Computed values

Q: What does RPBE//rev-vdW-DF2 give for the reaction Ru(CH2CHCHCH2)(PhEt)* + O* → Ru(CH2CHCHCH)(PhEt)* + OH* on Ru(10-11) (PhEt: ethylbenzene) (remark: this method puts whole depositions too far uphill)?
A: The reaction energy (each species adsorbed separately) is 0.59 eV.

Task: estimate the DFT (PBEsol) result for the band of the rock of NH2 bonded to Si (the higher in wavenumber of 2 such; 5 modes per cell) at the reacting site after the step N-MoF5* + N2H4 → N-MoF4(NHNH2)* + HF (earlier: MoF6 binds at N-H and loses F as HF; one surface proton had also moved) on β-Si₃N₄(0001) surface terminated with 6.0 NH₂ and 6.0 NH per nm² (computational cell 1.5 nm² in area) (remark: not checked against measurements; the product may have lower forms; less sure, as it couples to atoms that were held).
Answer: infrared intensity (per cell, field normal to the surface) 9.1 km/mol